Sc11Fe4In9 [Cmmm]
functional: r2SCAN
total magnetic moment per atom: 0.00 μ_B/atom

InCoZr<sub>3</sub> [C2/m]
functional: r2SCAN
total magnetic moment per atom: 0.00 μ_B/atom

AgP<sub>3</sub>O<sub>9</sub> [C222<sub>1</sub>]
functional: r2SCAN
total magnetic moment per atom: 0.00 μ_B/atom

Au<sub>5</sub>Fe [P-62m]
functional: r2SCAN
total magnetic moment per atom: 0.56 μ_B/atom

MnCdTl<sub>2</sub>Cl<sub>6</sub> [R-3]
functional: r2SCAN+U+rVV10
total magnetic moment per atom: 0.00 μ_B/atom

EuCa<sub>2</sub>I<sub>6</sub> [C2/m]
functional: r2SCAN+rVV10
total magnetic moment per atom: 0.78 μ_B/atom

Sr3Mn4Ge4 [I-43m]
functional: r2SCAN
total magnetic moment per atom: 0.00 μ_B/atom

PtCoHf<sub>4</sub> [I422]
functional: r2SCAN
total magnetic moment per atom: 0.00 μ_B/atom